| compound | space group | functional | average distance from the Zr site to its 6 nearest neighbors [Å] |
|---|---|---|---|
| HfZrO4 | C2/m | DFT-PBE | 2.111 |